Computed values

Co1 Cu1 (space group Pmma, orthorhombic) | PBEsol | average DOS within approximately ±0.2 eV of the Fermi level 0.959 states/eV per atom | avg. Fermi velocity vF 2.632 10⁵ m/s | spin polarization near the Fermi level -64.53 % | modulus of rigidity (Hill average) 67.82 GPa | E_VRH 182.4 GPa | largest on-site spin moment 1.636 Bohr magnetons